{"compound": "Li₂SrTaNbO₇", "space_group": "I4mm, No. 107", "system": "1/1 SL", "method": "PBE", "D_calc [g/cm^3]": 5.561, "mean NN distance [angstrom]": 2.044, "a [angstrom]": 3.978, "unit-cell edge length c [angstrom]": 18.39, "average distance d_avg from Ta to the 6 nearest atoms [angstrom]": 1.997, "average distance d_avg from Nb to the 6 nearest atoms [angstrom]": 2.000}